DFT results

1. amorphous Al2O3 with 7.2 OH per nm², surface Al atom (bonded to 5 O, and to N of the adsorbate; 1.9 Å below the adsorbate-free surface's top heavy atom) beside intact adsorbed benzotriazole, coverage 0.90 per nm²: r2SCAN ΔSCF on r2SCAN+rVV10 geometries (remark: its lab check passed, but had no case like this; one small patch, and a learned potential made the glass; the surface is metastable, as it has a lower form; its calibration, in a metal, may not carry over) core-level Al 2p3/2 binding energy (from the vacuum level of the adsorbate-free surface, calibrated to one measured line) 79.73 eV
2. bare RuAl(110) surface, surface Al atom (bonded to 6 Ru and 3 Al, and to Cl of the adsorbate; level with the adsorbate-free surface's top heavy atom) beside reacted ClF3 (split into Cl (on Al and Ru), F (on Al and Ru) and 2 × F (on Al)), adsorbate coverage of 1.00 per nm²: PBEsol ΔSCF on r2SCAN+rVV10 geometries (remark: its lab check passed, but had no case like this; its calibration, in a metal, may not carry over; other products may be lower) core-level Al 2p3/2 binding energy (from the Fermi level, calibrated to one measured line) 72.31 eV
3. bare AlN(101̄0) surface, surface Al atom (bonded to 3 N, and to Cl of the adsorbate; 0.1 Å below the adsorbate-free surface's top heavy atom) beside intact adsorbed SiMe3Cl, adsorbate coverage of 1.08 per nm²: r2SCAN ΔSCF on r2SCAN+rVV10 geometries (remark: its lab check passed, but had no case like this; its calibration, in a metal, may not carry over; at best metastable, as a reacted form is lower) core-level Al 2p3/2 binding energy (from the vacuum level of the adsorbate-free surface, calibrated to one measured line) 78.23 eV
4. clean Al(111), surface Al atom (bonded to 9 Al, and to Mo of the adsorbate; 0.3 Å below the adsorbate-free surface's top heavy atom) beside the adsorbed product of the step MoF6 → MoF5* + F*, adsorbate coverage of 0.91 per nm²: RPBE ΔSCF on r2SCAN+rVV10 geometries (remark: its lab check passed, but had no case like this; the product may have lower forms) core-level Al 2p3/2 binding energy (from the Fermi level, calibrated to one measured line) 72.19 eV, core-level Al 2p3/2 binding-energy shift (relative to the substrate's own line) -0.46 eV